formula  system  functional  remark  result
a-Si3N4 slab terminated by NH2 (4.3 nm⁻²) and NH (4.3 nm⁻²)  reaction Mo(CO)6 → MoC6O6(NH2)* (in which the surface's Si-N bond parts, with what it took from the surface in brackets) at a full inhibitor layer of HCOOH (bound by HCOOH + NH2* → CHO2* + NH3; 4.3 per nm²), less one molecule per cell,, 1.16 nm² surface unit cell, gas-phase pressure of 10 Pa  transition-state theory on HSE06-D3(BJ)//r²SCAN+rVV10  not checked against measurements; an unconfirmed saddle; its edge-sharing tetrahedra may be unusually reactive; one patch of a glass that a learned potential made; the slab has a lower form; with estimated vibrations  log10 of net reaction events per site per second at 150 °C, disregarding competing reactions -9.3; log10 of net reaction events per site per second at 250 °C, disregarding competing reactions -7.9; log10 of net reaction events per site per second at 350 °C, disregarding competing reactions -7.1
methylated amorphous SiO2 (a model of SiOCH), with 2.8 Si-CH3 and 1.4 OH per nm²  reaction OH* + Si(nBu)(OH)3 → C4H11O3Si* + H2O (Si(nBu)(OH)3 = butyltrihydroxysilane), 1.45 nm² cell, gas at 10 Pa  transition-state theory on rev-vdW-DF2//r²SCAN+rVV10  this method missed its lab check on sticking probabilities; one patch of a glass that a learned potential made; the slab may have a lower form; with estimated vibrations  log10 of net reaction events per site per second at 150 °C, disregarding competing reactions -8.0; log10 of net reaction events per site per second at 250 °C, disregarding competing reactions -7.1; log10 of net reaction events per site per second at 350 °C, disregarding competing reactions -6.5; log10 of net reaction events per site per second at 450 °C, disregarding competing reactions -6.0